Computed values

amorphous mixed oxide of indium, gallium and zinc in the atomic proportions 5:1:6, Zn atom (neighbours O at 1.97, 1.98 and 2.00 Å; H at 1.66 Å; nearest metal Zn at 2.99 Å; 1.66 Å from the defect) at interstitial H (charge -1; as H on metal; nearest metals Zn at 1.7 Å, Zn at 1.7 Å, Ga at 2.8 Å, Zn at 3.0 Å and In at 3.1 Å) by HSE06 on r2SCAN geometries (remark: such values missed their lab check; a learned potential made the glass; usually not the lowest form at this charge) → ⁶⁷Zn NQCC (C_Q) 19.1 MHz, η_Q 0.64
amorphous InGaZnO4, In atom (bonded to 6 O at 2.08 to 2.45 Å), pristine, quenched model 7 by r²SCAN (remark: such values missed their lab check, which had only other elements; a learned potential made the glass) → ¹¹⁵In NQCC (C_Q) 311 MHz, η_Q 0.28
Rh(CH2CHCH2) adsorbed on Rh(211) by r2SCAN+rVV10//rev-vdW-DF2 (remark: the same calculation in rev-vdW-DF2 missed its lab check; the slab's lower magnetic state isn't used) → reaction energy of formation from solid rhodium, gaseous CH4 and gaseous H2 1.86 eV
B6Nb5 (space group Cmmm), r²SCAN geometry, a < c < b setting by r2SCAN + Boltzmann transport with a constant mean free path (remark: not checked against measurements) → relative resistivity change in a transverse magnetic field (orbital effect, averaged over three axes, B times mean free path of 100 T nm) 2.2 %, relative resistivity change in a transverse magnetic field (orbital effect, averaged over three axes, B times mean free path of 1000 T nm) 53 %, longitudinal orbital magnetoresistance Δρ/ρ at Bℓ = 100 T nm, averaged over three axes 0.91 %, longitudinal orbital magnetoresistance Δρ/ρ at Bℓ = 1000 T nm, averaged over three axes 15 %
wz-ZnO with a cation-site Be concentration of 25%, (0001) thin film under +3% biaxial strain, one quasirandom Zn36Be12O48 supercell by r²SCAN (remark: not checked against measurements) → a 3.190 Å, cell length c 4.849 Å
amorphous SiO2 film surface with an areal OH density of 4.1/nm², reaction [C2H3O2]* + Ta(NMe2)5 → NMe2* + [C2H3O2]Ta(NMe2)4 (Ta(NMe2)5 = pentakis(dimethylamido)tantalum) at a full inhibitor layer of acetic acid (bound by AcOH + OH* → C2H3O2* + H2O; 3.4 per nm²), less one molecule per cell,, at a gas pressure of 10 Pa, in a 1.45 nm² simulation cell by transition-state theory on r2SCAN+rVV10 (remark: not checked against measurements; an unconfirmed saddle; one patch of a glass that a learned potential made; the slab has a lower form; with estimated vibrations) → lg(A/s⁻¹) for the forward reaction of the adsorbed reactant, T = 250 °C 12.7, log10(k/s⁻¹) from the adsorbed state at 250 °C -0.7
HfO2 in the polar orthorhombic Pca2_1 structure doped with Si at 6.25% of cation sites and containing uncompensated O vacancies at 3.12% of O sites, fully relaxed Hf30Si2O62 supercell, one special quasi-random structure by LDA (remark: not checked against measurements) → ⟨ε^S⟩, static relative permittivity 22.0, mean electronic dielectric constant 5.65, static dielectric constant along the long a axis at fixed strain 19.2, low-frequency dielectric constant along [010], clamped cell 23.6, polar-axis (c) static dielectric constant, strain-clamped 23.1
gas-phase dissociation SbH2(NHMe)⁻ → SbH2⁻ + NHMe by ωB97M-V//ωB97X-D3(BJ) (remark: not checked against measurements; the ion is at best metastable) → ΔE_diss(0 K) 0.61 eV
the gas-phase dissociative ionization e⁻ + Si(iBu)F2 → Si(iBu)F⁺ + F + 2 e⁻ by B2GP-PLYP-D3(BJ)//ωB97X-D3(BJ) (remark: not checked against measurements) → minimum energy thermochemically required for the reaction at 0 K 13.34 eV
4H-CSi, O incorporated on the C sublattice adjacent to the O interstitial, 4H polytype, charge +1, spin 1/2, on the hexagonal site of C, about Cs symmetry, nucleus: Si with 4 C at 1.88 to 1.90 Å, 3.05 Å from the atom with the most spin, mean of 2 alike by HSE06 (remark: this charge is never the stable one; the isotropic part lacks core polarization) → ²⁹Si isotropic hf coupling (A_xx + A_yy + A_zz)/3 -19.9 MHz, axial component b of the ²⁹Si hyperfine tensor (A∥ = a + 2b) -0.78 MHz
AlN (space group P63mc), ordered alloy with Ga substituting for 1 of 8 Al atoms, B4 parent lattice, cell formula Al7GaN8, cell symmetry P3m1, total charge 0, shear plane (10-10), shear direction [-12-10], all other stresses zero by r²SCAN → τ_true at shear strain γ = 21% 19.9 GPa, τ_true at shear strain γ = 24.5% 20.2 GPa, τ_true at shear strain γ = 26.2% 19.8 GPa, τ_true at shear strain γ = 28% 18.9 GPa
clean (0001) surface of ruthenium with adsorbed N,N-dimethyltrimethylsilylamine, molecular adsorbate, areal density 0.99 nm⁻² by r2SCAN+rVV10 → deformation energy of the surface 0.12 eV, adsorbate distortion energy 0.30 eV, interaction energy between the distorted adsorbate and distorted surface -1.86 eV, dispersion component of the adsorption energy from the nonlocal correlation functional -0.79 eV
IrSi (space group Pnma), randomly distributed substitutional Ir on Si sites, defect-to-lattice-site ratio 6.0:100, corresponding to 12% of the silicon positions by LDA on PBEsol geometries (remark: a cell changed shape, which a film might not allow) → g(E_F), electronic density of states per atom at the Fermi level 0.44 states/(eV atom)
ordered Hf0.5Zr0.5O2 (space group P21), As incorporated on the Hf sublattice, ordered alloy, under the most favorable growth conditions for the defect, Δμ_As = -0.76 eV and Δμ_Hf = -8.21 eV relative to the elemental phases by r2SCAN with HSE06 band edges (remark: not checked against measurements) → E_f(q = +1, E_F = E_VBM) -1.08 eV, E_f(q = 0, E_F = E_VBM) 1.71 eV, E_f(q = -1, E_F = E_VBM) 3.83 eV, midgap formation energy 0.98 eV
gaseous BH(AsH3), name: (arsine)hydridoboron by binary-encounter-Bethe (BEB) theory on Hartree-Fock orbitals with an ωB97M-V threshold (remark: not checked against measurements; a ground state's spin is unsure; a species has a lower, rearranged form) → ionization rate constant K_iz for Maxwellian electrons at T_e = 2 eV 8.7e-16 m³/s, ionization rate constant K_iz for Maxwellian electrons at T_e = 3 eV 4.2e-15 m³/s, ionization rate constant K_iz for Maxwellian electrons at T_e = 5 eV 1.8e-14 m³/s, ionization rate constant K_iz for Maxwellian electrons at T_e = 10 eV 7.2e-14 m³/s
Si2H6 adsorbed on clean cubic TaN(100) (distorted), coverage 0.65 per nm², reacted: split into 2 × SiH3 (on Ta), 1 Si-Si bond opened by vdW-DF2 (remark: the same calculation in r2SCAN+rVV10 missed its lab check; the clean slab has a lower form in this method; the thin slab distorts; the surface is metastable, as it has a lower form; other products may be lower) → adsorption energy of the reacted state relative to the gas-phase molecule (negative if exothermic) -1.78 eV
Mo (space group Im-3m), Ca replacing Mo at the peak of the γ-surface path for a 1/2[1-11] displacement on (110) by r²SCAN → calcium Bader net charge at the nearest site to the fault plane 1.09 e, nearest-neighbor distance of Ca on the site nearest the fault plane 2.808 Å, Bader charge of Ca far from the fault 1.05 e, Ca nearest-neighbour distance far from the fault plane 2.808 Å, relaxation volume Ω_rel in the bulk-like region distant from the fault 5.9 Å^3
the first transition state in the aqueous oxidation of the Si-Si bond of Si(AsH2)(SiH3)(OH)-SiH3 (a cluster model of silicon with arsenic) by peracetic acid, 3 further explicit waters, etchant at 1 mol/L, multistep oxidation; at this point: Si-O forms and H transfer by B3LYP-D4/C-PCM → Si–Si distance to the leaving group 2.348 Å, imaginary-mode frequency ν_i (magnitude) 102 cm^-1, Si-O distance (forming bond) 2.191 Å, angle between the forming bond and the leaving-group bond 88 °
amorphous mixed oxide of indium, gallium and zinc in the atomic proportions 3:1:2, O atom (bonded to 3 In and 1 Zn; 3.34 Å from the defect) at an O vacancy holding one H (charge +1; as H on metal; the missing O was bonded to 4 In; nearest metals In at 2.1 Å, In at 2.3 Å, In at 2.3 Å, In at 2.5 Å and Ga at 3.5 Å) by HSE06 on r2SCAN geometries (remark: such values missed their lab check; a learned potential made the glass) → ¹⁷O quadrupole coupling C_Q (eQV_zz/h) -1.93 MHz
HfF4(100) plus one HfF4 unit, ligand transfer F* + HCl → Cl* + HF, which hands Cl to the added Hf atom (originally bonded to 6 F), 1.52 nm² supercell by r2SCAN+rVV10 → transition-state Bader charge of the reacting Hf atom 2.87 e, transition-state Bader charge of the reacting F atom -0.70 e, transition-state Bader charge of the reacting H atom 0.54 e, transition-state Bader charge of the reacting Cl atom -0.52 e
rutile GeO2, Si interstitial, under the most favourable growth conditions for the dopant, Δμ_Si = -3.61 eV relative to the elemental phase by r2SCAN with HSE06 band edges + a hydrogenic model with r2SCAN's band mass (remark: a lower state may be missing; not checked against measurements) → E_f(q = +1, E_F = E_VBM) 4.01 eV, E_f(q = 0, E_F = E_VBM) 7.75 eV
bixbyite In2O3 (space group Ia-3), Mg incorporated on the In sublattice, charge +1, spin 1, on the In site with 6 O at a mean 2.19 Å, about C1 symmetry, nucleus: O with 1 Mg at 2.08 Å and 3 In at 2.19 to 2.32 Å, 3.39 Å from the atom with the most spin by HSE06 (remark: a lower, rearranged state exists) → a_iso(¹⁷O) -18.2 MHz, axial component of the ¹⁷O hyperfine tensor, (A∥ − A_iso)/2 -18.7 MHz, electric quadrupole interaction constant eQV_zz/h of O-17 -3.15 MHz, quadrupolar asymmetry parameter η_Q 0.58, net unpaired spin inside the atomic Voronoi polyhedron 0.227 electrons, integrated s spin density inside the atomic PAW sphere 0.006 electrons
monoclinic HfO2, Al incorporated on the Hf sublattice adjacent to Si incorporated on the Hf sublattice, net charge -1 e by r²SCAN → O Bader charge (one atom, 2.9 Å from the defect center) -1.38 e, O Bader charge (one atom, 3.0 Å from the defect center) -1.49 e, Hf Bader charge (one atom, 3.1 Å from the defect center) 2.63 e, O Bader charge (one atom, 3.4 Å from the defect center) -1.29 e, O Bader charge (one atom, 3.5 Å from the defect center) -1.41 e, O Bader charge (one atom, 3.8 Å from the defect center) -1.28 e
dissociation of adsorbed Al(N(CH3)3) into Al* and N(CH3)3* on Co(0001) by rev-vdW-DF2 (remark: this method missed its lab check) → activation barrier relative to the adsorbed reactant 0.94 eV